Calculated properties

| crystal | case | functional | remark | result |
|---|---|---|---|---|
| a free-standing (101) film of 5 cation layers cut from tetragonal (P42/nmc) ZrO2 | indexed on a 3.6 × 3.6 × 5.2 Å cell, with 2 × (O replaced by NH) on each face per 45 Å² cell | one-shot HSE06 on r2SCAN+rVV10 orbitals and geometries | not checked against measurements; sensitive to the arrangement of H; the k-mesh can miss a band edge | electron affinity (from the bulk band edge, mean of both faces) 1.60 eV |
| Si (001) (clean, 2x1, top 3 layers Ge) | reaction Ge2H6(g) → GeH3* + GeH3* (dissociative adsorption; the two halves go to facing atoms of two dimer rows) at whichever two nearby dimer atoms give the lowest path (bare Ge and bare Ge), 2.36 nm² slab cell | RPBE//r2SCAN+rVV10 | not checked against measurements | adsorption energy before reaction (negative if bound) 0.14 eV; reaction energy (from the separated reactants to the product) -0.45 eV; reaction energy (from the separated reactants to the product, at the best site found) -0.97 eV |
| Na–Ti pair (neutral atoms, isolated) | lowest electronic state identified | scalar-relativistic r2SCAN | - | highest occupied orbital energy (0.9 Å apart) -3.30 eV; highest occupied orbital energy (1 Å apart) -3.18 eV; highest occupied orbital energy (1.1 Å apart) -2.95 eV; highest occupied orbital energy (1.2 Å apart) -3.02 eV; highest occupied orbital energy (1.3 Å apart) -2.96 eV; highest occupied orbital energy (1.4 Å apart) -3.26 eV |
| gaseous SiH3(vinyl) | name: vinylsilane | ωB97M-V//ωB97X-D3(BJ) | - | change in the cation's energy on relaxing from the neutral's geometry -0.49 eV |